{"compound": "half-monolayer (2×1) phase of O in triply coordinated sites on Mo(110)", "system": "surface Mo atom (bonded to 2 O and 10 Mo, and to Cl of the adsorbate; 1.1 Å below the adsorbate-free surface's top heavy atom; one of 2 alike) beside intact adsorbed TaCl5, at a coverage of 0.89/nm²", "method": "PBEsol ΔSCF on r2SCAN+rVV10 geometries", "remark": "its lab check passed, but had no case like this; at best metastable, as a reacted form is lower", "Fermi-referenced Mo 3d5/2 XPS binding energy calibrated to a single measured peak [eV]": 228.26, "Mo 3d5/2 binding energy shift relative to the substrate peak [eV]": 0.37}